Computed values

Formula & Space group & Theory & Result \\
\hline
Ca$_{10}$Sb$_{4}$O$_{3}$ & I4/mmm, #139 & DFT (r2SCAN) & Im ε$_{inter}$ at ħω = 3 eV 5.9; Im ε$_{inter}$ at ħω = 5 eV 9.5 \\
BaMg3Al2 & C2/m & DFT (r2SCAN) & Im ε$_{inter}$ at ħω = 0.5 eV 55; Im ε$_{inter}$ at ħω = 0.75 eV 34; Im ε$_{inter}$ at ħω = 1 eV 30; Im ε$_{inter}$ at ħω = 1.25 eV 26; Im ε$_{inter}$ at ħω = 1.5 eV 24; Im ε$_{inter}$ at ħω = 2 eV 22 \\
VWMo & Cm, #8 & DFT (r2SCAN) & Im ε$_{inter}$ at ħω = 3 eV 21; Im ε$_{inter}$ at ħω = 5 eV 21 \\
Fe$_{6}$RhPd & Cmmm, #65 & DFT (r2SCAN) & Im ε$_{inter}$ at ħω = 3 eV 16; Im ε$_{inter}$ at ħω = 5 eV 6.1 \\
La$_{3}$Mg$_{2}$In$_{4}$ & C2/m, #12 & DFT (r2SCAN) & Im ε$_{inter}$ at ħω = 3 eV 11; Im ε$_{inter}$ at ħω = 5 eV 6.2 \\
Ag$_{2}$TeS & C2, #5 & DFT (r2SCAN) & Im ε$_{inter}$ at ħω = 3 eV 3.2; Im ε$_{inter}$ at ħω = 5 eV 8.1 \\
In$_{2}$As & P-3m1, #164 & r2SCAN+rVV10 & Im ε$_{inter}$ at ħω = 0.5 eV 4.8; Im ε$_{inter}$ at ħω = 0.75 eV 12; Im ε$_{inter}$ at ħω = 1 eV 20; Im ε$_{inter}$ at ħω = 1.25 eV 20; Im ε$_{inter}$ at ħω = 1.5 eV 29; Im ε$_{inter}$ at ħω = 2 eV 36 \\
BaAuIn$_{4}$ & Cmcm, #63 & DFT (r2SCAN) & Im ε$_{inter}$ at ħω = 0.5 eV 95; Im ε$_{inter}$ at ħω = 0.75 eV 68; Im ε$_{inter}$ at ħω = 1 eV 51; Im ε$_{inter}$ at ħω = 1.25 eV 45; Im ε$_{inter}$ at ħω = 1.5 eV 34; Im ε$_{inter}$ at ħω = 2 eV 19 \\
La$_{2}$Ge$_{3}$ & Immm, #71 & DFT (r2SCAN) & Im ε$_{inter}$ at ħω = 0.5 eV 45; Im ε$_{inter}$ at ħω = 0.75 eV 36; Im ε$_{inter}$ at ħω = 1 eV 28; Im ε$_{inter}$ at ħω = 1.25 eV 31; Im ε$_{inter}$ at ħω = 1.5 eV 30; Im ε$_{inter}$ at ħω = 2 eV 21 \\
ZnZr$_{4}$S$_{8}$ & R-3m, #166 & DFT (r2SCAN) & Im ε$_{inter}$ at ħω = 3 eV 6.7; Im ε$_{inter}$ at ħω = 5 eV 6.4 \\
Mg$_{2}$SnN & R-3m, #166 & DFT (r2SCAN) & Im ε$_{inter}$ at ħω = 3 eV 5.6; Im ε$_{inter}$ at ħω = 5 eV 6.0 \\
Hf$_{2}$Al$_{3}$Ge$_{2}$ & C2/m, #12 & DFT (r2SCAN) & Im ε$_{inter}$ at ħω = 3 eV 27; Im ε$_{inter}$ at ħω = 5 eV 12 \\